Compound & System & Theory & Remark & Result \\
\hline
fragmentation of an isolated ZnCl2(NH3) molecule into ZnCl2⁻ and NH3 upon electron attachment & - & ωB97M-V//ωB97X-D3(BJ) & not checked against measurements & thermochemical threshold E_th(0 K) -0.25 eV \\
the gas-phase abstraction Ir(EtCp)(chd) + OH → Ir(cyclo[C(CHCH3)CHCHCHCH])(chd) + H2O & chd: 1,3-cyclohexadiene & r2SCAN-D4//ωB97X-D3(BJ) & the same calculation in ωB97M-V missed its lab check on activation energies & enthalpy barrier at 298 K with respect to the free reactants on the doublet potential energy surface -45.8 kJ mol⁻¹ \\
amorphous mixed oxide of indium, gallium and zinc in the atomic proportions 1:3:6 & Zn atom (bonded to 4 O; 2.97 Å from the defect) at an O vacancy holding two H (charge +2; as one H on metal and a hydroxyl; the missing O was bonded to 1 In, 1 Ga and 2 Zn; nearest metals Ga at 1.9 Å, Zn at 2.0 Å, Zn at 2.2 Å, In at 3.1 Å and Ga at 3.5 Å) & HSE06 on r2SCAN geometries & such values missed their lab check; a learned potential made the glass; the sign means little, as η is near 1 & ⁶⁷Zn quadrupolar coupling constant C_Q 27.9 MHz \\
polar orthorhombic (Pca21) HfO2 with Sc on 18.8% of the cation sites and compensating vacancies on 4.69% of the O sites & stress-free, one quasi-random Hf26Sc6O61 cell & HSE06 & not checked against measurements; the polar phase is strongly distorted; a more distorted form of the stress-free polar phase is lower & orientationally averaged ε_∞ 4.31 \\
gaseous silicon difluoride (SiF2) & F atom (bonded to Si; one of 2 alike), isolated-molecule calculation & r2SCAN ΔSCF on r2SCAN+rVV10 geometries & - & F 1s ionization potential (IP, relative to vacuum, aligned to one experimental line) 693.21 eV; F 1s binding energy shift relative to F bonded to H in gas-phase HF -1.10 eV; ΔBE_initial(F 1s) vs. F bonded to H in HF(g) 0.48 eV; final-state contribution to the F 1s core-level shift relative to F bonded to H in gas-phase HF -1.58 eV \\
transition state of the gas-phase reaction Zr(N(CH3)2)4 + SiH3NHSiH3 → Zr(N(SiH3)2)(N(CH3)2)3 + HN(CH3)2 & singlet path; second reactant: a molecular model of an imide bridge; surface modeled: silicon nitride & ωB97X-D3(BJ) & - & interatomic distance R(Zr-N) of the cleaving bond 2.22 Å; MBO of the breaking Zr–N bond 0.61; interatomic distance R(H-N) of the cleaving bond 1.20 Å; MBO of the breaking H–N bond 0.53; d(Zr–N) of the forming bond 2.43 Å; Mayer bond order between the bond-forming Zr and N atoms 0.37 \\
reaction RuO(PhEt)* → RuO* + PhEt* on Ru(10-11) & PhEt: ethylbenzene & RPBE//rev-vdW-DF2 & - & transition-state energy relative to the adsorbed reactant 0.10 eV \\
hydroxylated (-111) face of monoclinic-phase HfO2 with singly coordinated OH at 2.3 nm⁻² and bridging OH at 2.3 nm⁻² & band of the Hf-O stretch of O bonded to Hf and Si (mixed with the skeletal bend at Si bonded to three C and O; one mode per cell) at the reacting site after the step O-H* + SiMe3Cl → O-SiMe3* + HCl, A_cell = 1.3 nm² & r2SCAN+rVV10 & the product may have lower forms; less sure, as it couples to atoms that were held & contrib. of named motion to band 39 % \\
the aqueous conversion of [Hf(SO4)(OH)2(H2O)3] (octahedral, singlet, ligand bound by 1 sulfuryl O) to [Hf(SO4)(OH)2(H2O)4] (square antiprismatic, singlet, ligand bound by 2 sulfuryl O) & balanced by liquid water; ligand, in any protonation state: sulfate & ωB97M-V/SMD//B3LYP-D4 with 12 explicit outer waters and a learned potential's vibrations & not checked against measurements; unsure by about 10 kJ/mol & standard ΔG at 25 °C 13.0 kJ mol⁻¹ \\
a Si dangling bond (backed by two O and one Si) near the interface of SiO2 on Si(001) (model 2) & 0.9 Å into the amorphous SiO2 from interface 1, total charge +1, reaction: Si-H + H in a bond of the channel → bare Si + H2 & r²SCAN & one path at one site in one model; the bonds that change differ from those named; the same calculation in HSE06 missed its lab check & E_rel of the initial state (ref. neutral DB alone, H2(g) and one hole at the Si VB edge) -0.46 eV; transition-state energy relative to the isolated neutral dangling bond, gas-phase H2 and a hole at the Si valence-band maximum 0.91 eV \\
amorphous In-Ga-Zn oxide (In:Ga:Zn = 4:1:1) & O atom (bonded to 3 In and 1 Zn; 3.21 Å from the defect) at interstitial H (charge -1; as a hydroxyl; nearest metals In at 2.4 Å, In at 2.5 Å, In at 2.8 Å, In at 2.9 Å and In at 2.9 Å) & r²SCAN & not checked against measurements; a learned potential made the glass; it may ionize in a larger cell; metals trap two of the electrons, and in HSE06 such forms are almost never as stable as charge +1; includes a lasting rearrangement of the glass; without the cell's charged background, about 0.2 eV higher per unit of positive charge; with the core hole its sign may differ & initial-state oxygen 1s core-electron binding energy minus its mean value in the film without defects -0.07 eV; initial-state chemical shift of the O 1s XPS binding energy from the same atom's defect-free value -0.16 eV \\
gas-phase dissociative ionization e⁻ + Ir(CNMe) → Ir⁺ + CNMe + 2 e⁻ & CNMe: methyl isocyanide & B2GP-PLYP-D3(BJ)//ωB97X-D3(BJ) & not checked against measurements; a ground state's spin is unsure & thermochemical threshold E_th(0 K) 11.78 eV \\
surface reaction HI* + O* → OH* + I* on the Al/Ni-terminated NiAl(110) surface & - & RPBE//rev-vdW-DF2 & not checked against measurements & reaction energy at infinite separation of the adsorbed species -1.05 eV \\
model SiOCH: methylated a-SiO2, 2.8 Si-CH3 nm⁻², 1.4 OH nm⁻² & reaction O-H* + Ru(dmbd)(CO)3 → O-Ru(CO)3(dmbd·H)* (Ru(dmbd)(CO)3 = tricarbonyl(2,3-dimethylbutadiene)ruthenium) at a full inhibitor layer of acetic acid (bound by AcOH + OH* → C2H3O2* + H2O; 0.7 per nm²), slab cell with a surface area of 1.45 nm² & optB88-vdW//r2SCAN+rVV10 & not checked against measurements; one patch of a glass that a learned potential made; the slab may have a lower form & reaction energy with the products still adsorbed, referenced to the separated reactants 1.26 eV \\
amorphous mixed oxide of indium, gallium and zinc in the atomic proportions 5:1:6 & O atom (neighbours Zn at 2.00 Å (which has 4 O), In at 2.10 Å (5 O), In at 2.11 Å (6 O), Zn at 2.13 Å (4 O); 2.59 Å from the defect) at an O vacancy (charge 0; the missing O was bonded to 2 In and 2 Zn; nearest metals In at 1.4 Å, Zn at 2.2 Å, Zn at 2.6 Å, Zn at 2.6 Å and In at 2.7 Å) & LAK on r2SCAN geometries & such values missed their lab check; a learned potential made the glass & C_Q(¹⁷O) 1.66 MHz; quadrupolar asymmetry 0.44 \\
aqueous-phase rupture of the Ge–N linkage in Ge(OH)3-NHGe(OH)3, a molecular model of surface-oxidised germanium nitride, by H2O2 whose O–O bond stays unbroken & 3 additional explicit water molecules, 1 M etchant, associative pathway, not the lowest path found & ωB97M-V/C-PCM//B3LYP-D4 & this method missed its lab check & ΔG‡ at 25 °C (maximum rise in G from the reactants or any prior minimum) 61.3 kJ mol⁻¹ \\